First-principles data

- boron nitride (#42): N12-SX electron effective mass 0.46 electron masses
- C<sub>3</sub>H<sub>9</sub>ClGe (#11): HSE06+D3 mean distance from the Ge site to its 3 nearest neighbours 1.931 Å
- Ti2MoCo (Fm-3m): OFR2 formation energy -0.26 eV per atom
- SbNO<sub>2</sub>F<sub>6</sub> (#65): r2SCAN+D3(BJ) density 3.625 g/cm³
- Ni<sub>6</sub>BBi<sub>2</sub> (#225): HSE12s computed band gap 0.00 eV
- Sc<sub>2</sub>S<sub>2</sub>Te (#71), ε<sub>biax</sub> = -1.5% in the (001) plane: PET-MAD-S 1.6 (machine-learned potential) energy relative to the unstrained cell 4.456 meV/atom, mean in-plane stress, positive in tension -1.974 GPa
- FeRh<sub>7</sub> intermetallic (#139): DFT-LDA (remark: doubtful: it includes the strain energy of another functional's geometry) formation energy 0.00 eV per atom
- C<sub>2</sub>H<sub>6</sub>N<sub>10</sub>S<sub>2</sub> (#2): rVV10 computed smallest direct gap 2.204 eV
- CS<sub>14</sub> (#166), at 2 GPa: r2SCANh computed band gap 3.30 eV
- CZTS (#121), under uniaxial strain of +0.75% in the [110] direction: HSE computed smallest direct gap 1.292 eV, energy relative to the unstrained cell 0.177 meV/atom, uniaxial stress, positive in tension 0.669 GPa
- GaB<sub>3</sub>N<sub>2</sub>P<sub>2</sub> (#6): PET-MAD-S 1.6 (machine-learned potential) lowest optical phonon at the zone centre (negative if imaginary) 58.15 cm⁻¹
- sodium scandium titanium oxide (Na<sub>2</sub>ScTiO<sub>4</sub>) (#10), ε<sub>biax</sub> = +2.4% in the (001) plane: r²SCAN computed band gap 0.37 eV
- CaGaAl intermetallic (#194): optB88-vdW computed band gap 0.00 eV
- Hf<sub>3</sub>TiS<sub>6</sub>Se<sub>2</sub> (#12): TM (remark: doubtful: it includes the strain energy of another functional's geometry) formation energy -1.52 eV per atom
- Na2ZrSO6 (R-3): GGA-PBEsol static dielectric constant 26.6
- Ge<sub>5</sub>Se<sub>5</sub>S (#8): SOGGA volume 21.0 Å³ per atom